GLLB-SC run on Li2ZnSnSe4 in I-4, biaxially strained by +2% in the (001) plane, cell otherwise fixed finished: directionally averaged hole effective mass (harmonic mean) = 0.527 m_0